Calculated properties

When a neutral Al atom on C's site in clean diamond (001) 2x1 (1.01 nm² cell) is calculated with r²SCAN+rVV10 (remark: a structure isn't fully relaxed; its electronic state is in doubt), the average Al bond length to host neighbours, layer 4 (between dimer rows) is 2.06 angstrom.
We ran r²SCAN+rVV10 on a neutral Al atom on Ga's site in clean GaAs(110), strained by −3.0% in its plane (1.27 nm² cell) and found that its average distance from the aluminum atom in the uppermost atomic layer to the host atoms bonded to it is 2.40 angstrom, its average Al–host bond length for Al in the second atomic layer is 2.44 angstrom, its mean Al–host bond length d_avg at a site in the third atomic layer is 2.42 angstrom, its mean Al–host nearest-neighbor distance in the fourth atomic layer is 2.42 angstrom and its average Al–host bond length for Al in the sixth atomic layer is 2.42 angstrom.